Compound; Case; Functional; Remark; Result
clean Ru(0001) surface; "O atom (bonded to 3 Ru of the surface; one of 2 alike) of reacted RuO4 (split into O2Ru (on Ru) and 2 × O (on Ru)), coverage = 0.99/nm2"; r2SCAN ΔSCF on r2SCAN+rVV10 geometries; "not checked against measurements; other products may be lower"; "O 1s binding energy plus the adsorbate-free surface's work function minus the 1s binding energy of O bonded to Ru in gaseous RuO4 -4.05 eV; O 1s XPS shift due to initial-state effects, relative to Ru-bound O in RuO4 vapor, after adding the work function of the surface without adsorbate -0.70 eV; final-state effect on the O 1s core-electron binding energy shift from O bonded to Ru in gaseous RuO4, with energy scales aligned by adding the adsorbate-free surface's work function -3.35 eV"
α-cristobalite SiO2(101) slab with single (Q3) silanols at a coverage of 4.9 nm⁻²; "O atom (in C4H12NO3Si; bonded to H and O; accepting 2 H bonds from O, donating an H bond to O) of the adsorbed product of the step O-SiMe2(NMe2)* + O3 → O-SiMe2(NMeCH2-OOOH)* (earlier: SiMe2(NMe2)2 binds at O-H and loses NMe2 as HNMe2), coverage = 0.61/nm2"; HSE06 ΔSCF on r2SCAN+rVV10 geometries; "not checked against measurements; the product may have lower forms; less sure, as electrons probably drifted into a level that the hole pulls down"; O 1s CLS vs. O-bonded O in gas-phase O3 -2.00 eV